formula; symmetry; system; method; remark; γ_surf [J/m^2]
Sr1 Zn2 (101̄0); P6₃/mmc; thickness t = 10.0 Å; HSE06; doubtful: it includes the strain energy of another functional's geometry; 0.51
Hg2 S3 Te1 Zn2 (112̄0); P3m1; thickness t = 4.0 Å; PBEsol; -; 0.14
Ba3Mg2; P4/mmm; (101) surface, 8.4 Å film; HSE03; doubtful: it includes the strain energy of another functional's geometry; 0.45
N1 Nb1 Zr1 (101); P4/nmm; thickness t = 9.1 Å; vdW-DF3-opt1; doubtful: it includes the strain energy of another functional's geometry; 2.80
YScCTe; P63mc; (11-20) surface, 5.5 Å film; PET-OMAD-S (machine-learned potential); -; 1.24
O5 Sc2 Sr2 (001); C2/m; thickness t = 11.1 Å; HISS; doubtful: it includes the strain energy of another functional's geometry; 1.07
C3 Hf2 Ta2 (112̄0); R3m; thickness t = 4.8 Å; r2SCAN; -; 3.34
PtB; P-3m1; (10-10) surface, 15.9 Å film; SevenNet-0 (machine-learned potential); -; 1.31
Np1 Pd2 Si2 (100); I4/mmm; thickness t = 4.0 Å; PBEsol+SOC; not the ground state; 1.76
Cd1 Hg2 S4 Zn1 (112̄0); P3m1; thickness t = 10.1 Å; r2SCAN+rVV10; doubtful: it includes the strain energy of another functional's geometry; 0.41
L12 Co₃Pd (111); -; thickness t = 6.2 Å; PBEsol; -; 2.15
Ag2 Ca1 Mg5 (010); Immm; thickness t = 4.3 Å; r2SCAN+D3(BJ)-ATM; -; 0.93
V4ZnGeC2; P-6m2; (11-20) surface, 5.9 Å film; r2SCAN; -; 2.59
YZr3; P63/mmc; (0001) surface, 10.4 Å film; r2SCAN; -; 1.50
ordered Cd₀.₅Hg₀.₅S (110); I4̄2d; thickness t = 6.2 Å; PET-OMat-S (machine-learned potential); -; 0.28
Cr3 Fe1 (0001); R3̄m; thickness t = 4.8 Å; MEAM (force field); -; 2.28
Ag4 Au5 Ge1 (101); P4/mmm; thickness t = 8.6 Å; PBEsol; -; 1.10
Ge1 Nb1 Ta1 (001); Pnma; thickness t = 4.2 Å; rev-vdW-DF2; doubtful: it includes the strain energy of another functional's geometry; 2.29
Cl6 Cs1 In1 Mn1 (112̄0); P312; thickness t = 6.5 Å; PBEsol; -; 0.13
Al3 As3 Ga1 Sb1 (112̄0); P3m1; thickness t = 10.2 Å; LDA; doubtful: it includes the strain energy of another functional's geometry; 0.71
Zr4Al; I4/m; (110) surface, 5.0 Å film; LDA; doubtful: it includes the strain energy of another functional's geometry; 2.19
In1 Sn1 Sr2 (110); Fm3̄m; thickness t = 5.6 Å; mBEEF; doubtful: it includes the strain energy of another functional's geometry; 0.50
NiIn6Bi2; P-62m; (10-10) surface, 13.8 Å film; N12; doubtful: it includes the strain energy of another functional's geometry; 0.42
Ni1 Pt2 (100); I4/mmm; thickness t = 8.1 Å; MACE-MPA-0 (machine-learned potential); -; 2.02